DFT results

HSE06 on r2SCAN geometries run on amorphous In-Ga-Zn oxide (In:Ga:Zn = 4:2:3), In atom (with a share of the trapped electrons; neighbours O at 2.08, 2.11 and 2.13 Å; nearest metal Zn at 2.63 Å; 3.43 Å from the defect) at interstitial H (charge -1; as a hydroxyl; nearest metals Zn at 2.3 Å, Zn at 2.3 Å, Zn at 2.5 Å, In at 2.7 Å and In at 3.1 Å) (remark: such values missed their lab check, which had only other elements; a learned potential made the glass; it may ionize in a larger cell; metals trap two of the electrons, and in HSE06 such forms are almost never as stable as charge +1) finished: ¹¹⁵In NMR quadrupolar coupling parameter C_Q = 179 MHz, η (EFG) = 0.79
r2SCAN run on Mo2N in I41/amd, Ag on N's site finished: Bader charge on Ag = -0.76 e, μ(Ag) = 0.0 Bohr magnetons, defect relaxation volume = 18.4 Å³, nearest Ag–Mo separation = 2.44 Å, nearest Ag–N separation = 2.93 Å
PBE0-D3(BJ)/SMD//B3LYP-D4 with no outer waters run on aqueous conversion of [Ni(C2H3O2)(H2O)5]⁺ (octahedral, triplet, ligand bound by 1 carboxyl O) to [Ni(C2H3O2)(H2O)4]⁺ (octahedral, triplet, ligand bound by 2 carboxyl O), balanced by liquid water; ligand, in any protonation state: acetate (remark: not checked against measurements) finished: change in standard Gibbs free energy at 25 °C = 5.3 kJ mol⁻¹
rev-vdW-DF2//r2SCAN+rVV10 run on clean Ru(0001), bis(ethylcyclopentadienyl)ruthenium adsorbed on a full inhibitor layer of methanethiol (bound by MeSH → CH3S* + ½ H2; 6.3 per nm²), 1.57 nm² cell (remark: not checked against measurements) finished: adsorption energy for molecular (undissociated) adsorption, negative if favourable = -0.48 eV
RPBE at r2SCAN's lattice run on α-alumina in R-3c, Cl–H complex (Cl_{O}–H_{i}), charge +2, C1 symmetry, local vibrational mode: the 2nd highest of 3, a bend or wag of H across its bond to O finished: wave number within the harmonic approximation = 1241 cm^-1
r2SCAN+rVV10//rev-vdW-DF2 run on SiCl2OC(CH3)(CHC(CH3)(O)) adsorbed on Si-terminated NiSi2(111) (remark: the same calculation in rev-vdW-DF2 missed its lab check) finished: E_form relative to CH4, H2O, SiH4, HCl and H2 gases = 1.49 eV
ωB97M-V//ωB97X-D3(BJ) run on gas-phase dissociation Sn(vinyl)3⁻ → Sn(vinyl)2⁻ + C2H3 (remark: not checked against measurements) finished: 0 K dissociation energy = 2.81 eV
PBEsol on r2SCAN+rVV10 geometries run on hafnium on the niobium sublattice at the 180-degree (11-20) domain wall in R3c-phase LiNbO3, the Y wall, charge -1, defect at (0.5, 0.5, 0.5) of the non-polar parent's rhombohedral cell, one defect per 82 Å² of wall (remark: not checked against measurements; uncorrected for its images' field, which can attract the wall) finished: Eb to the domain wall (positive if attractive) = 0.099 eV, magnitude of the defect energy difference between the two domains = 0.003 eV